First-principles data

formula & space group & case & functional & remark & result & experiment \\
\hline
Ga2Al2Sb2O9 & Pbam & - & r²SCAN+U & - & bulk modulus B 113 GPa & - \\
Nb$_2$CuSi$_2$ & #127 & spin-orbit: if heavy & r²SCAN with the coupling to phonons & - & Sommerfeld coefficient γ (r2SCAN, SOC-corrected where applicable) 19.24 mJ/(mol K²) & - \\
Ti4AlC2 & Cmcm & - & r2SCAN & - & G 115.9 GPa; elastic modulus (E) 283 GPa & - \\
NbMoGaC & #186 & spin-orbit: if heavy & linear response in r²SCAN & - & λ$_{ep}$ 0.76 & - \\
TiRhAs (013) surface & #62 & - & PBEsol & - & E$_{surf}$ 1.91 J/m² & - \\
CaCo$_2$Ge$_2$ (103) surface & #139 & - & r2SCAN & - & electron work function 3.87 eV & - \\
CaSnO$_3$ & #148 & - & HSE06+D3 & - & magnetization M 0.00 μB/atom & - \\
6H-Ba$_4$Ta$_2$O$_9$ & #176 & - & r²SCANh & - & total (electronic + ionic) dielectric constant 16.5 & - \\
PbHf(BO$_3$)$_2$ & #148 & - & r2SCAN & - & magnetization M 0.00 μB/atom & - \\
NaBeAs & #194 & - & HSE06 & - & calculated smallest valence-to-conduction band separation at the same k-point 2.10 eV; ρ 3.16 g/cc; energy above the convex hull of competing phases -107 meV per atom & density 3.16 g/cm³ (Ni2In type, directly measured density) \\
TaSiAs & #129 & - & PBEsol & - & magnetization M 0.00 μB/atom & - \\
GeSiSe3 & P21/c & - & r²SCAN+D4 & - & volume per atom 26.1 Å³ per atom & - \\
SrPdSnSb & Cmcm & - & r²SCAN+rVV10, with independent particles & - & film k at 365 nm 1.96; refractive index n of the film at 365 nm 1.89 & - \\
N-Nb$_2$O$_5$ & - & - & r2SCAN & - & formation enthalpy -2.88 eV/atom & Nb2O5 (high-temperature form, P2/m): formation enthalpy -454 kcal/mol (298 K) \\
ZnSc$_2$O$_4$ spinel (310) surface & - & - & r2SCAN & - & E$_{surf}$ 1.48 J/m² & - \\
AgAlTe$_2$ & #115 & - & r2SCAN & - & ρ 5.27 g/cc; energy above the convex hull of competing phases 30 meV per atom; cohesive energy of the solid 3.16 eV/atom & - \\
Sr$_2$Pb$_2$CuFeO$_6$ & #30 & - & r²SCAN+U & - & calculated smallest valence-to-conduction band separation at the same k-point 2.19 eV & - \\
Ti5N4 & I4/m & - & r2SCAN & the magnetic order is undecided & magnetization M 0.00 μB/atom & - \\
ZnNiGeO$_4$ & #91 & - & r²SCAN+U & - & G 83 GPa; elastic modulus (E) 218 GPa & - \\
ordered Cd$_{0.8}$Zn$_{0.2}$Te & #160 & - & strained cells' levels (r²SCAN, without spin-orbit coupling) & - & electron deformation potential 5.2 eV & - \\
In$_3$AsSe$_3$ (11$\bar{2}$3) surface & #160 & - & r²SCAN+rVV10 & - & E$_{surf}$ 0.31 J/m² & - \\
ordered inverse spinel Mg$_2$TiO$_4$ & - & temperature: 300 & r²SCAN+U & - & maximum directional κ$_L$ at 300 K from the r2SCAN+U phonon Boltzmann transport equation 14.58 W/mK; directionally averaged isotopically pure lattice thermal conductivity κ$_{lat}$ at 300 K from the Boltzmann transport equation with r²SCAN+U 14.28 W/mK; four-phonon contribution to the total scattering rate of heat-carrying phonons at 300 K (BTE, r2SCAN+U) 3.0 %; r2SCAN+U BTE phonon MFP at 50% thermal conductivity accumulation at 300 K 103.5 nm; a-axis lattice thermal conductivity κ$_{lat}$ at 300 K (r2SCAN+U, phonon BTE) 13.96 W/mK; κ$_{lat}$,b (300 K, BTE, r²SCAN+U) 13.96 W/mK & - \\
Ti$_5$Bi & #65 & - & r²SCAN+rVV10 & - & formation enthalpy -0.12 eV/atom & - \\
IrTe$_6$Cl$_3$ & #167 & - & AMSET without the carriers' screening of phonons (r²SCAN's bands fitted to HSE06's, with spin-orbit coupling) & - & p-type carrier mobility at 600 K computed with AMSET 11 cm2/V·s; AMSET-calculated p-type power factor maximized over carrier concentration at 600 K 4.0 μW/(cm K²); thermoelectric power from AMSET for 10¹⁹ holes/cm³ at 600 K 312 μV/K; p-type zT_max at 600 K for an assumed κ$_{lat}$ 0.17; second-best-axis μ$_p$ at 600 K computed with AMSET 12 cm2/V·s; Fröhlich scattering rate for holes in the pristine material at 600 K 246.6 per ps & - \\